{"formula": "Si-H cleavage by OH⁻(aq) in Si(OH)3-H", "case": "associative alternative to the lowest reaction path identified, at 1 M etchant with 3 more explicit waters", "xc": "ωB97M-V/C-PCM//B3LYP-D4", "remark": "this method missed its lab check", "effective activation Gibbs energy at 25 °C (maximum rise above the lowest preceding minimum, reactants included) [kJ mol⁻¹]": 47.0}
{"formula": "bare Ru(0001)", "case": "reaction Ru(chd)(CO)3 → Ru(chd)(CO)2* + CO* (Ru(chd)(CO)3 = tricarbonyl(1,3-cyclohexadiene)ruthenium) at a full inhibitor layer of trimethoxy(propyl)silane (bound by Si(nPr)(OMe)3 → SiC6H15O3* + ½ H2; 1.9 per nm²), 1.57 nm² cell", "xc": "r²SCAN+rVV10", "remark": "the inhibitors move aside, over an unknown barrier", "TS Ru···C distance, shorter reacting contact [Å]": 1.86, "d_long(Ru-C) of the reacting pairs at the TS [Å]": 2.57}
{"formula": "Ta(CH3NCH2)(N(CH3)2)4 adsorbed on Al-terminated Al3Ta(110)", "xc": "rev-vdW-DF2", "q_Bader(ads) [e]": -1.02, "ΔΦ (after minus before adsorption) at one adsorbate per 1.86 nm² [eV]": -0.73, "highest harmonic vibrational frequency of the adsorbate [cm^-1]": 3054}
{"formula": "the reaction H2O* → OH* + H* on Al-terminated Al3Ti(110)", "xc": "r²SCAN+rVV10//rev-vdW-DF2", "remark": "not checked against measurements", "reaction energy relative to isolated adsorbed species, without coadsorbate interactions [eV]": -0.95}
{"formula": "a-In-Ga-O (cation ratio In:Ga = 3:1)", "case": "Ga atom (bonded to 4 O; 3.17 Å from the defect) at interstitial H (charge +1; as a hydroxyl; nearest metals Ga at 2.5 Å, In at 2.7 Å, Ga at 2.9 Å, Ga at 3.2 Å and In at 3.2 Å)", "xc": "HSE06 on r²SCAN geometries", "remark": "such values missed their lab check; a learned potential made the glass", "⁷¹Ga quadrupole coupling C_Q (eQV_zz/h) [MHz]": -19.4}
{"formula": "elementary step CHNH2* → NH2* + CH* on CoSi2(110) with mixed Co/Si termination", "xc": "rev-vdW-DF2", "remark": "not checked against measurements", "reaction energy relative to isolated adsorbed species, without coadsorbate interactions [eV]": -0.76}
{"formula": "amorphous InGaZnO4", "case": "O atom (bonded to 2 In, 1 Ga and 1 Zn; 3.99 Å from the defect) at interstitial H (charge +1; as a hydroxyl; nearest metals In at 2.5 Å, In at 2.7 Å, In at 2.7 Å, Ga at 2.7 Å and Ga at 2.8 Å)", "xc": "r2SCAN", "remark": "not checked against measurements; a learned potential made the glass; without the cell's charged background, about 0.2 eV higher per unit of positive charge; with the core hole its sign may differ", "O 1s XPS binding energy shift (initial-state approximation) referenced to the mean of all O sites in the defect-free film [eV]": 0.48, "change in the atom's initial-state O 1s binding energy on introducing the defect [eV]": 0.19}
{"formula": "CCCHO(ads) on Mo(110)", "xc": "rev-vdW-DF2", "q_Bader(ads) [e]": -1.84, "ΔΦ (after minus before adsorption) at one adsorbate per 1.12 nm² [eV]": -0.05, "highest harmonic vibrational frequency of the adsorbate [cm^-1]": 3032}
{"formula": "bond scission in a free Si(NiPr2) molecule yielding Si and NiPr2", "xc": "B2GP-PLYP-D3(BJ)//ωB97X-D3(BJ)", "remark": "not checked against measurements", "bond cleavage energy at 0 K [eV]": 3.89}
{"formula": "aqueous hydrolysis of the silicon–nitrogen bond by H2O in silicon nitride modeled as the Si(NH2)3-NHSi(NH2)3 cluster", "case": "extra explicit H2O: 3, medium: pure water, mechanism: associative", "xc": "ωB97M-V/C-PCM//B3LYP-D4", "remark": "this method missed its lab check", "ΔG_PC relative to isolated reactants (T = 25 °C) [kJ mol⁻¹]": -34.4}
{"formula": "CH3NH* → CH2NH* + H* on Rh(111)", "xc": "optB88-vdW//rev-vdW-DF2", "remark": "not checked against measurements", "reaction energy relative to isolated adsorbed species, without coadsorbate interactions [eV]": -0.06}
{"formula": "bare C54-TiSi2(001)", "case": "reaction Si(nPr)(OMe)3 → C6H15O3Si* + H* (by C-H scission; Si(nPr)(OMe)3 = trimethoxy(propyl)silane), 1.57 nm² cell", "xc": "r²SCAN+rVV10", "remark": "the slab has a lower form", "d_TS(C–H) of the bond cleaved in the reaction [Å]": 1.72, "TS imaginary frequency (lower bound) [cm^-1]": 713}